{"formula": "Pb3S2Se", "sg": "P-3m1", "xc": "DFT (PBEsol)", "formation energy [eV/atom]": -0.55}
{"formula": "carbon dioxide", "sg": "P42/mnm", "xc": "r2SCAN meta-GGA", "theoretical band gap [eV]": 1.01}
{"formula": "Ge2Bi2Te5", "sg": "Cm", "case": "(100)-plane biaxial strain: +2%", "xc": "DFT (PBE)", "energy relative to the unstrained cell [meV/atom]": 6.161, "mean in-plane stress, positive in tension [GPa]": 1.389}
{"formula": "Bi6YNa", "sg": "P4/mmm", "case": "at 3 GPa", "xc": "PET-OMAD-S (machine-learned potential)", "volume [Å³/atom]": 27.6}
{"formula": "V2TaCN2", "sg": "Amm2", "case": "(001)-plane biaxial strain: -2.4%", "xc": "r2SCAN meta-GGA", "longest distance from Ta to its first shell of neighbours [Å]": 2.183, "strain normal to the (001) plane [%]": 1.437}
{"formula": "Sc2TaNbSe6", "sg": "R3", "xc": "SevenNet-0 (machine-learned potential)", "volume [Å³/atom]": 22.9}
{"formula": "K3S2O", "sg": "P3", "xc": "DFT (PBE)", "theoretical band gap [eV]": 1.42}
{"formula": "TiGeSi", "sg": "Fdd2", "case": "(001)-plane biaxial strain: +0.8%", "xc": "PET-OMat-S (machine-learned potential)", "volume [Å³/atom]": 15.4}